Calculated properties

TaLiF6 (No. 225) by MS-B86bl -> volume 16.2 Å³/atom
HfLuN (No. 187) by LDA (VWN) -> density of states within about 0.2 eV of the Fermi level 0.386 states/eV per atom